Computed values

bare Ru(0001) surface, reaction [C8H17O3P]H* + RuO4 → [C8H17O3P]ORuO2(OH)* at a full inhibitor layer of octylphosphonic acid (bound by OctPO3H2 → PC8H18O3* + ½ H2; 5.7 per nm²), 1.57 nm² cell | r2SCAN+rVV10 | TS bond length of the reacting H–O pair 1.08 Å | TS bond length of the reacting C–O pair 2.35 Å | TS bond length of the reacting C–H pair 1.53 Å